DFT results

Crystal & Method & Remark & Result & measured \\
\hline
Al(100) (Fm-3m)/Mg3NF3(100) (Pm-3m) contact & r²SCAN+rVV10 with HSE06 band edges & this method failed a lab check: a barrier's change between two metals on one substrate & n-type SBH 1.92 eV; p-type SBH 3.56 eV & - \\
Dy(10-10) (P63/mmc)/GaAs(100) (F-43m) contact & r²SCAN+rVV10 with HSE06 band edges & this method failed a lab check: a barrier's change between two metals on one substrate; 4f levels left out & n-type SBH 0.70 eV; p-type SBH 0.61 eV & Dy on GaAs: Schottky barrier for electrons 0.85 eV (single crystal, (100) face, n-type, I-V) \\
Zn/InGaAs2(110) interface & r²SCAN with HSE06 band edges & this method failed a lab check: a barrier's change between two contacts on one III–V crystal; this method failed a lab check: a barrier's change between two nitrides or other such compounds on Si or Ge & n-type SBH 0.07 eV; p-type SBH 0.45 eV & - \\
YCu2/SiGe(001) interface & r²SCAN with HSE06 band edges & this method failed its lab check & n-type SBH 0.08 eV; p-type SBH 0.95 eV & - \\
IrSi on AlSb(110) & r²SCAN with HSE06 band edges & this method failed a lab check: a barrier's change between two contacts on one III–V crystal; this method failed a lab check: a barrier's change between two nitrides or other such compounds on Si or Ge & n-type SBH 0.99 eV; p-type SBH 0.58 eV & - \\
TiAlN2(001) (P4/mmm) [rock salt (100)]/LiTaO3(11-20) (R3c) contact & r²SCAN+rVV10 with HSE06 band edges & this method failed a lab check: a barrier's change between two metals on one substrate & n-type SBH 0.31 eV; p-type SBH 4.93 eV & - \\
P4/mmm MnAl(001) on F-43m AlAs(100) & r²SCAN+rVV10 with HSE06 band edges & this method failed a lab check: a barrier's change between two metals on one substrate & n-type SBH 1.08 eV; p-type SBH 0.90 eV & - \\
LaB6/6H-SiC(0001) interface & r²SCAN with HSE06 band edges & this method failed its lab check & n-type SBH -0.91 eV; p-type SBH 3.82 eV & - \\
Ta/BeTe(001) interface & r²SCAN with HSE06 band edges & this method failed a lab check: a barrier's change between two contacts on one III–V crystal; this method failed a lab check: a barrier's change between two nitrides or other such compounds on Si or Ge & n-type SBH 2.22 eV; p-type SBH 0.19 eV & - \\
Zr3Te(100) (I-4)/AgLaOS(001) (P4/nmm) contact & r²SCAN+rVV10 with HSE06 band edges & this method failed a lab check: a barrier's change between two metals on one substrate & n-type SBH 0.36 eV; p-type SBH 2.03 eV & - \\
amorphous B0.8Si0.2O1.6 deposited on SiGe & r²SCAN with hybrid band edges & a learned potential made the glass; this method failed its lab check & conduction band offset E_c(insulator) − E_c(semiconductor) 3.948 eV; valence band offset E_v(semiconductor) − E_v(insulator) 5.555 eV & - \\
BaNbO3(100) (Pm-3m)/Ba2NF(10-14) (R-3m) contact & r²SCAN+rVV10 with HSE06 band edges & this method failed a lab check: a barrier's change between two metals on one substrate & n-type SBH 0.00 eV; p-type SBH 1.84 eV & - \\
P4/mmm TaRu(101) on R-3m RbSmSe2(10-14) & r²SCAN+rVV10 with HSE06 band edges & this method failed a lab check: a barrier's change between two metals on one substrate; 4f levels left out & n-type SBH 0.31 eV; p-type SBH 2.20 eV & - \\
Bi(0001) deposited on ThO2(111) & r²SCAN+rVV10 with HSE06 band edges & - & n-type SBH 3.00 eV & - \\
Mg2Au/4H-SiC(000-1) interface & r²SCAN with HSE06 band edges & this method failed its lab check & n-type SBH 1.14 eV; p-type SBH 1.99 eV & - \\
CoAl/ZnO(0001) interface & r²SCAN with HSE06 band edges & this method failed its lab check & n-type SBH -1.09 eV; p-type SBH 3.59 eV & - \\
VIr/SiGe(110) interface & r²SCAN with HSE06 band edges & this method failed its lab check & n-type SBH 0.82 eV; p-type SBH 0.21 eV & - \\
PtSn2(110) (Fm-3m)/ZnS(110) (F-43m) contact & r²SCAN+rVV10 with HSE06 band edges & this method failed a lab check: a barrier's change between two metals on one substrate & n-type SBH 1.81 eV; p-type SBH 1.60 eV & - \\
VRh3/GaN(10-10) interface & r²SCAN with HSE06 band edges & this method failed its lab check & n-type SBH 0.88 eV; p-type SBH 2.27 eV & - \\
WSi2(101) (I4/mmm)/AgGaTe2(110) (I-42d) contact & r²SCAN+rVV10 with HSE06 band edges & this method failed a lab check: a barrier's change between two metals on one substrate & n-type SBH 0.22 eV; p-type SBH 0.84 eV & - \\
CoGa3/AlSb(001) interface & r²SCAN with HSE06 band edges & this method failed its lab check & n-type SBH 0.99 eV; p-type SBH 0.58 eV & - \\
amorphous YO1.09N0.27 deposited on 4H-SiC & r²SCAN with hybrid band edges & a learned potential made the glass; this method failed a lab check: barrier for electrons & conduction band offset E_c(insulator) − E_c(semiconductor) -0.317 eV & - \\
RuSb/H-terminated diamond(111) interface & r²SCAN with HSE06 band edges & this method failed its lab check & n-type SBH 4.77 eV; p-type SBH 0.52 eV & - \\
WN/AlN(000-1) interface & r²SCAN with HSE06 band edges & this method failed its lab check & n-type SBH 2.62 eV; p-type SBH 2.99 eV & - \\